DFT results

nitrogen on the oxygen site near the interface of a-Al<sub>2</sub>O<sub>3</sub> on a-In<sub>3</sub>GaZn<sub>2</sub>O<sub>8</sub>, distance to interface 1 = 0.1 Å, in a-In<sub>3</sub>GaZn<sub>2</sub>O<sub>8</sub>, nearest neighbors 1 × Al, 1 × Ga, 1 × In | HISS (remark: one site in one model; one charge is only metastable; the glass itself may hold the carrier; includes a wider rearrangement of the stack; an unsure charge correction; its depth differs with its charge; the same calculation in HSE06 missed its lab check) | thermodynamic transition level ε(+3/+2) relative to the valence band maximum of amorphous In<sub>3</sub>GaZn<sub>2</sub>O<sub>8</sub> 3.26 eV
tungsten on the indium site near the interface of a-HfO<sub>2</sub> on a-In<sub>3</sub>GaZn<sub>2</sub>O<sub>8</sub>, d = 0.7 Å from interface 2 into a-In<sub>3</sub>GaZn<sub>2</sub>O<sub>8</sub>, local coordination 6 × O | r2SCAN (remark: one site in one model; one charge is only metastable; the glass itself may hold the carrier; not converged with the cell's size) | thermodynamic transition level ε(+2/+1) relative to the valence band maximum of amorphous In<sub>3</sub>GaZn<sub>2</sub>O<sub>8</sub> 1.41 eV